cubic cadmium peroxide (space group Pa-3) | r2SCAN+rVV10 | ΔHf: -0.72 eV atom⁻¹
HfTi₂Ru (space group P4/mmm) | HSE06 hybrid DFT (remark: doubtful: it includes the strain energy of another functional's geometry) | ΔHf: -0.41 eV atom⁻¹
KRhTe₂ (space group P-3m1) | HSE06 hybrid DFT | ΔHf: -0.84 eV atom⁻¹
Rb5CuSbAs (space group R3m) | rev-vdW-DF2 | ΔHf: -0.34 eV atom⁻¹
NaScTe₂ (space group P6₃/mmc) | MACE-MPA-0 (machine-learned potential) | ΔHf: -1.20 eV atom⁻¹
Hf₂ZrNbN₄ (space group Pmmm) | HSE06 hybrid DFT | ΔHf: -1.60 eV atom⁻¹
CsNbS₃ (space group Amm2) | RPA@r2SCAN (remark: doubtful: it includes the strain energy of another functional's geometry) | ΔHf: -1.25 eV atom⁻¹
TiPd₅ (space group Cmmm) | r2SCAN meta-GGA | ΔHf: -0.50 eV atom⁻¹
TiNbZn₂ (space group P4/mmm) | r2SCAN meta-GGA | ΔHf: -0.20 eV atom⁻¹
La₂Au₂Zn₄InGa (space group C222) | AM05 | ΔHf: -0.46 eV atom⁻¹
CsRb₂NbSe₃Te (space group Cm) | r2SCAN+D3(BJ) | ΔHf: -1.24 eV atom⁻¹
HfPdAgCd (space group F-43m) | PET-OMat-S (machine-learned potential) | ΔHf: -0.28 eV atom⁻¹
LaYCo (space group Immm) | r2SCAN meta-GGA | ΔHf: -0.03 eV atom⁻¹
V3Ag (space group Pm-3n) | MACE-MPA-0 (machine-learned potential) | ΔHf: 0.32 eV atom⁻¹
SrCaSc₂N₂O₂ (space group Pm) | MACE-MPA-0 (machine-learned potential) | ΔHf: -2.19 eV atom⁻¹
K₃Ag₃Sb₂ (space group R-3m) | r2SCAN+D3(BJ) | ΔHf: -0.41 eV atom⁻¹
CsRbZn₂P₂ (space group P-3m1) | WC (remark: doubtful: it includes the strain energy of another functional's geometry) | ΔHf: -0.42 eV atom⁻¹
MgHgZn2Te4 (space group I-42m) | DFT (PBEsol) | ΔHf: -0.43 eV atom⁻¹
Zn₄SnTe₅ (space group R-3m) | r2SCAN meta-GGA | ΔHf: -0.24 eV atom⁻¹
AuAl (space group Pm-3m) | DFT-LDA | ΔHf: -0.30 eV atom⁻¹ [observed: AuAl (β): formation enthalpy = -77.4 kJ/mol]
Sn₂ZrS₂Se₄ (space group P-3m1) | r2SCAN+rVV10 | ΔHf: -0.91 eV atom⁻¹
YAu₂AgGa₂ (space group P-3m1) | AM05 | ΔHf: -0.53 eV atom⁻¹
ScPdSi (space group P-6m2) | r2SCAN+rVV10 | ΔHf: -0.99 eV atom⁻¹
W2Mo4C5Si (space group P3m1) | optB88-vdW (remark: doubtful: it includes the strain energy of another functional's geometry) | ΔHf: -0.15 eV atom⁻¹